Simulation summary

DD-PBE0 on HSE06 geometries gives scandium replacing gallium next to calcium replacing gallium (Sc(Ga)–Ca(Ga)) in wurtzite gallium(III) nitride (charge +1, spin 1, about Cs symmetry, nucleus: Ga with 4 N at 1.92 to 1.96 Å, 1.96 Å from the atom with the most spin, mean of 2 alike) a ⁶⁹Ga nuclear quadrupole coupling eQV_zz/h of 20.6 MHz and a N↑ − N↓ in the atom's Voronoi cell of -0.007 electrons. PBEsol on HSE06 geometries predicts that a lithium interstitial defect next to carbon replacing oxygen (Li(i)–C(O)) in β-gallia (charge 0, spin 1/2, on the O site with 4 Ga at a mean 2.01 Å, about C1 symmetry, nucleus: Ga with 5 O at 1.92 to 2.12 Å and 1 C at 2.23 Å, 2.23 Å from the atom with the most spin) (remark: this charge is never the stable one) has a ⁶⁹Ga nuclear quadrupole coupling eQV_zz/h of -10.5 MHz and a N↑ − N↓ in the atom's Voronoi cell of 0.070 electrons.